{"compound": "amorphous In-Ga-Zn oxide (In:Ga:Zn = 4:1:1)", "system": "O atom (bonded to 2 In and 1 Ga; 3.64 Å from the defect) at an O vacancy (charge 0; the missing O was bonded to 4 In; nearest metals In at 1.9 Å, In at 2.2 Å, In at 2.3 Å, In at 2.7 Å and In at 3.9 Å)", "method": "LAK on r2SCAN geometries", "remark": "such values missed their lab check; a learned potential made the glass", "quadrupole coupling C_Q of ¹⁷O [MHz]": 5.73}
{"compound": "InGaZnO4 in the amorphous phase", "system": "O atom (neighbours Ga at 1.86 Å (which has 4 O), Zn at 2.05 Å (5 O), Zn at 2.06 Å (4 O), In at 2.20 Å (5 O); 2.38 Å from the defect) at an O vacancy with one H 2.7 Å away (charge -1; as H on metal; the missing O was bonded to 1 In and 2 Zn; the metals nearest to the vacant site are Zn at 1.2 Å, Zn at 1.8 Å, In at 2.3 Å, Ga at 2.9 Å and Ga at 2.9 Å)", "method": "r2SCAN", "remark": "not checked against measurements; a learned potential made the glass; metals trap two of the electrons, and in HSE06 such forms are almost never as stable as charge +1; without the cell's charged background, about 0.2 eV higher per unit of positive charge; with the core hole its sign may differ", "initial-state O 1s binding-energy shift (relative to its element's mean in the defect-free film) [eV]": 0.36, "initial-state O 1s binding-energy shift (relative to the same atom without the defect) [eV]": -0.30}
{"compound": "bare Mo(110)", "system": "band of the in-plane vibration of H bonded to three Mo (the 2nd highest in wavenumber of 3 such; 3 modes per cell) at the reacting site after the step SiH2* → SiH* + H* (earlier: SiH4 dissociates at its bond to H, then the fragment gives H to the face), 1.1 nm² cell", "method": "r2SCAN+rVV10", "remark": "such values missed their lab check in r2SCAN+rVV10; the product may have lower forms", "harmonic wavenumber (intensity-weighted mean) [cm-1]": 851, "harmonic wavenumber with D in place of H [cm-1]": 602}
{"compound": "dissociation of adsorbed SiHCH3 into adsorbed CH3 and SiH on Ni/Si-terminated NiSi(010) (lattice parameters b < a < c)", "method": "RPBE//rev-vdW-DF2", "remark": "not checked against measurements", "reaction energy (each species adsorbed separately) [eV]": 0.05}